Simulation summary

Within r2SCAN ΔSCF on r2SCAN+rVV10 geometries, an F atom (bonded to C; one of 6 alike) of intact adsorbed hexafluoroacetylacetone (enol) on uncovered (100) face of Si₀.₅Ge₀.₅, reconstructed into asymmetric dimers with primitive (2×2) periodicity (coverage 0.82 per nm²) (remark: not checked against measurements; one random arrangement of the alloy) is found to have a F 1s binding energy shift with respect to F bonded to C in Hhfac vapor, average of 6 like atoms of -1.56 eV, an initial-state part of the F 1s shift (relative to F bonded to C in gaseous Hhfac, a mean over 6 such atoms) of -0.34 eV and a final-state (screening) part of the F 1s shift (relative to F bonded to C in gaseous Hhfac, a mean over 6 such atoms) of -1.22 eV.
Within r2SCAN ΔSCF on r2SCAN+rVV10 geometries, an F atom (bonded to C, and to Hf of the surface) of intact adsorbed hexafluoroacetylacetone (enol) on surface-hydroxylated m-HfO₂(001) (7.6 OH_br/nm²) (coverage 0.95 per nm²) (remark: not checked against measurements; at best metastable, as a reacted form is lower) is found to have a ΔE_B(F 1s) vs. Hhfac(g) (F bound to C, 1.32 Å from its heavy neighbor) of -0.82 eV, an initial-state part of the F 1s shift (relative to F bonded to C in gaseous Hhfac, 1.32 Å from its heavy neighbour) of 0.62 eV and a final-state (screening) part of the F 1s shift (relative to F bonded to C in gaseous Hhfac, 1.32 Å from its heavy neighbour) of -1.44 eV.
A pair made of F at an interstitial site and a substitutional Sb impurity in diamond-cubic Ge (at the measured lattice, charge 0, atom: F with 1 Sb at 2.31 Å and 9 Ge at 2.49 to 2.92 Å, part of the defect) was studied in PBEsol ΔSCF on r2SCAN geometries (remark: such values missed their lab check, which had only other elements; one k-point can split like atoms by about 0.3 eV), where its F 1s binding energy minus that of interstitial fluorine in charge state -1 equals 0.47 eV.
Within PBEsol ΔSCF on r2SCAN+rVV10 geometries, an F atom (in C5H2F6O2; bonded to C; one of 6 alike) of reacted hexafluoroacetylacetone (enol) (inserted into a surface Si-Si bond) on Si(100)-(2×1), with one NH2 and one H on each dimer, and every NH2 on the same side of the row (coverage 0.85 per nm²) (remark: not checked against measurements; other products may be lower) is found to have a F 1s binding energy shift with respect to F bonded to C in Hhfac vapor, average of 6 like atoms of -2.31 eV.